H at the Σ5 twist boundary on the (001) plane of bcc Mo, interstitial, 2.01 solute atoms per nm² | r2SCAN meta-GGA | shortest H-Mo distance 2.05 Å | Bader charge of the H solute -0.46 e | expansion normal to the boundary, relative to the clean one 0.03 Å